Simulation summary

compound; symmetry; method; remark; result
FeSi4As4; P1; r2SCAN meta-GGA; signs depend on the cell's orientation; "Pockels coefficient (r41) 0.19 pm/V; Pockels coefficient (r63) 0.17 pm/V; Pockels coefficient (r21) -0.15 pm/V; Pockels coefficient (r33) 0.14 pm/V; Pockels coefficient (r23) 0.13 pm/V; Pockels coefficient (r52) 0.11 pm/V"
Ag3PdF7; Cm; r2SCAN meta-GGA; signs depend on the cell's orientation; "Pockels coefficient (r51) -6.47 pm/V; Pockels coefficient (r31) 5.24 pm/V; Pockels coefficient (r33) -5.06 pm/V; Pockels coefficient (r21) 3.92 pm/V; Pockels coefficient (r62) 3.82 pm/V; Pockels coefficient (r13) -3.57 pm/V"
CaHPO4·2H2O; Cc; r2SCAN and r2SCAN+rVV10; signs depend on the cell's orientation; "Pockels coefficient (r23) -0.29 pm/V; Pockels coefficient (r62) -0.29 pm/V; Pockels coefficient (r21) -0.25 pm/V; Pockels coefficient (r53) 0.16 pm/V"
Ca2MgAs2; Cmc21; r2SCAN and r2SCAN+rVV10; signs depend on the cell's orientation; "Pockels coefficient (r23) 1.72 pm/V; Pockels coefficient (r42) 1.09 pm/V; Pockels coefficient (r13) 0.51 pm/V; Pockels coefficient (r51) -0.45 pm/V; Pockels coefficient (r33) 0.32 pm/V"
BPSe4; I-4; r2SCAN meta-GGA; signs depend on the cell's orientation; "Pockels coefficient (r41) -4.23 pm/V; Pockels coefficient (r63) -4.03 pm/V; Pockels coefficient (r13) -2.55 pm/V; Pockels coefficient (r51) -1.83 pm/V"
ZnInGaSe3S; P1; r2SCAN and r2SCAN+rVV10; signs depend on the cell's orientation; "Pockels coefficient (r43) -0.11 pm/V; Pockels coefficient (r23) 0.09 pm/V; Pockels coefficient (r22) -0.08 pm/V; Pockels coefficient (r61) 0.03 pm/V; Pockels coefficient (r42) 0.01 pm/V; Pockels coefficient (r12) -0.01 pm/V"
YAgTeSe; P21; r2SCAN and r2SCAN+rVV10; signs depend on the cell's orientation; "Pockels coefficient (r52) -0.35 pm/V; Pockels coefficient (r41) 0.26 pm/V"
BaYSi4N7; P63mc; r2SCAN meta-GGA; signs depend on the cell's orientation; "Pockels coefficient (r33) 1.34 pm/V; Pockels coefficient (r13) -0.56 pm/V; Pockels coefficient (r51) -0.41 pm/V"
Y3WO6(BO3); P63; r2SCAN meta-GGA; signs depend on the cell's orientation; "Pockels coefficient (r33) 1.70 pm/V; Pockels coefficient (r13) 0.23 pm/V; Pockels coefficient (r41) -0.14 pm/V; Pockels coefficient (r51) -0.03 pm/V"
YGaS3; Ama2; r2SCAN and r2SCAN+rVV10; signs depend on the cell's orientation; "Pockels coefficient (r33) 3.48 pm/V; Pockels coefficient (r23) -2.40 pm/V; Pockels coefficient (r13) -1.55 pm/V; Pockels coefficient (r51) -1.31 pm/V; Pockels coefficient (r42) -0.77 pm/V"
ordered AlSb0.25As0.75; P-43m; r2SCAN and r2SCAN+rVV10; signs depend on the cell's orientation; Pockels coefficient (r41) 0.90 pm/V
Ag2HgGeS4; Pc; r2SCAN meta-GGA; signs depend on the cell's orientation; "Pockels coefficient (r53) -3.38 pm/V; Pockels coefficient (r31) -3.16 pm/V; Pockels coefficient (r51) -2.98 pm/V; Pockels coefficient (r33) -0.33 pm/V"
AgZn2AlO4; I-42m; r2SCAN meta-GGA; signs depend on the cell's orientation; "Pockels coefficient (r63) -6.29 pm/V; Pockels coefficient (r41) -5.09 pm/V"
dipotassium diselenide; P-62m; r2SCAN and r2SCAN+rVV10; signs depend on the cell's orientation; Pockels coefficient (r11) -0.06 pm/V
scandium metaphosphate; Cc; r2SCAN meta-GGA; signs depend on the cell's orientation; "Pockels coefficient (r42) 1.03 pm/V; Pockels coefficient (r23) 0.88 pm/V; Pockels coefficient (r11) 0.57 pm/V; Pockels coefficient (r13) -0.41 pm/V; Pockels coefficient (r33) -0.30 pm/V; Pockels coefficient (r21) 0.30 pm/V"
YAl2N3; Cmc21; r2SCAN meta-GGA; signs depend on the cell's orientation; "Pockels coefficient (r33) 1.12 pm/V; Pockels coefficient (r13) -0.81 pm/V; Pockels coefficient (r23) -0.64 pm/V; Pockels coefficient (r51) -0.53 pm/V; Pockels coefficient (r42) -0.14 pm/V"